Calculated properties

gaseous Ca(O2CH), name: (formato)calcium by B2GP-PLYP-D3(BJ)//ωB97X-D3(BJ) (remark: not checked against measurements) => vertical ionization energy 5.60 eV, adiabatic ionization energy 5.52 eV, vertical electron affinity 0.70 eV, adiabatic electron affinity 0.78 eV, anion vertical detachment energy 0.81 eV